DFT results

We ran PBEsol on a neutral magnesium vacancy (VMg) (site 1 of 2) in magnesium cadmium telluride (MgCd2Te3) (P3m1) (36-atom cell, from the pure elements) and found that its formation energy is 3.65 eV.
When a neutral W vacancy in Ti2WNi (P4/mmm) (32-atom cell, from the pure elements) is calculated with r²SCAN, the formation energy is 2.00 eV.
When a neutral iron antisite on the thallium site (FeTl) in thallium iron sulfide (Tl2Fe3S4) (C2/m) (36-atom cell, from the pure elements) is calculated with r²SCAN (remark: doubtful: the cells may be in different spin or electronic states, so their differences needn't come from the stated change), the formation energy is -4.14 eV.
We ran PBEsol+D3(BJ) on a neutral gallium vacancy (VGa) (site 3 of 4) in ordered GaTe0.25Se0.75 (Pmn21) (32-atom cell, from the pure elements) (remark: doubtful: it includes the strain energy of another functional's geometry) and found that its formation energy is 2.32 eV.